Relaxed structures from a DFT study of the aqueous cleavage of the In-N bond of InCl2(H2O)-NHIn(OH)2(H2O) (a cluster model of InN) by OH⁻; 3 further explicit waters, hydrolysis

They can include metastable forms and fragments. Learned potentials proposed many of the starting structures.

The reactants' complex (2 Cl, 14 H, 2 In, 1 N and 8 O atoms, charge -1, singlet), relaxed in B3LYP-D4 in a continuum of water:
27
pbc="F F F"
O -1.253 -0.984 -3.141
In -0.474 -0.276 -1.361
O -2.502 -0.986 -0.499
O 0.29 -1.677 0.182
N -0.732 1.552 -0.257
In -0.997 1.328 1.966
O 0.744 0.106 1.982
Cl -0.717 3.752 2.351
Cl -1.377 0.762 4.427
O -2.917 0.548 1.509
O 2.67 1.108 0.274
O 2.615 -2.312 -1.116
O 1.573 -0.047 -1.972
H -0.566 -0.927 -3.823
H -2.747 -0.416 0.319
H 1.156 -2.036 -0.138
H 0.509 -1.067 0.974
H 0.073 2.159 -0.435
H 0.949 -0.186 2.883
H -3.308 0.144 2.298
H -1.547 2.062 -0.611
H -3.22 -0.868 -1.14
H 2.027 0.772 0.942
H 3.415 -2.112 -0.608
H 2.354 -1.446 -1.551
H 2.329 0.75 -0.581
H 1.652 0.298 -2.874

The products' complex (2 Cl, 14 H, 2 In, 1 N and 8 O atoms, charge -1, singlet), relaxed in B3LYP-D4 in a continuum of water:
27
pbc="F F F"
O 2.411 0.805 -1.852
In 0.966 -0.231 -0.739
O 1.401 -2.287 -1.078
O 0.453 1.832 0.139
N 1.667 -0.551 1.362
In -2.425 0.064 1.983
O -1.892 1.954 1.305
Cl -4.615 0.069 3.014
Cl -0.813 -0.363 3.761
O -2.317 -1.39 0.545
O -0.359 -3.312 0.783
O 1.222 3.158 -2.184
O -0.973 -0.217 -1.537
H 2.734 0.258 -2.582
H 1.111 -2.544 -1.966
H 0.513 2.478 -0.6
H -0.47 1.904 0.544
H 0.906 -0.492 2.05
H -2.565 2.284 0.69
H -1.89 -0.966 -0.246
H 2.362 0.153 1.625
H 0.285 -3.001 0.097
H -1.08 -2.633 0.757
H 2.103 -1.471 1.471
H 0.568 3.102 -2.897
H 1.714 2.286 -2.213
H -1.017 -0.891 -2.232

The products' complex (2 Cl, 14 H, 2 In, 1 N and 8 O atoms, charge -1, singlet), relaxed in B3LYP-D4 in a continuum of water:
27
pbc="F F F"
O 2.243 1.818 -1.278
In 1.625 0.226 -0.022
O 3.184 -1.177 -0.378
O -0.05 1.725 0.532
N 2.771 1.113 1.784
In -2.991 -0.732 -0.569
O -2.496 1.259 -0.134
Cl -5.111 -1.585 0.295
Cl -3.75 -0.132 -2.896
O -1.596 -2.117 -1.3
O 0.492 -1.037 1.283
O -2.018 -1.15 1.462
O 0.417 -0.565 -1.83
H 3.074 1.564 -1.704
H 3.001 -1.654 -1.2
H 0.159 2.595 0.158
H -1.011 1.527 0.242
H 2.511 2.087 1.955
H -2.745 1.82 -0.885
H -1.311 -2.694 -0.574
H 3.783 1.095 1.633
H 0.822 -1.944 1.209
H -0.976 -1.084 1.394
H 2.587 0.597 2.649
H -2.292 -0.518 2.144
H 0.034 0.159 -2.35
H -0.356 -1.196 -1.622

The reactants' complex (2 Cl, 14 H, 2 In, 1 N and 8 O atoms, charge -1, singlet), relaxed in B3LYP-D4 in a continuum of water:
27
pbc="F F F"
O 2.164 -3.073 1.119
In 0.799 -1.665 0.45
O -1.153 -1.709 1.274
O 0.258 -2.603 -1.418
N 1.194 0.17 -0.619
In -0.55 1.275 -1.444
O -1.213 -0.743 -2.371
Cl 0.707 1.792 -3.594
Cl -2.733 2.261 -2.254
O -1.871 0.575 0.33
O 0.549 2.184 2.135
O -0.005 2.992 -0.294
O 1.271 -0.366 2.387
H 2.532 -2.779 1.967
H -1.665 -0.351 0.716
H -0.221 -3.433 -1.278
H -0.642 -1.54 -2.039
H 1.724 0.822 -0.036
H -1.121 -0.725 -3.336
H -2.802 0.563 0.062
H 1.801 -0.043 -1.415
H -1.666 -2.4 0.828
H 0.332 2.516 1.202
H 1.255 2.763 2.457
H -0.73 3.635 -0.29
H 0.983 0.591 2.297
H 0.802 -0.709 3.164
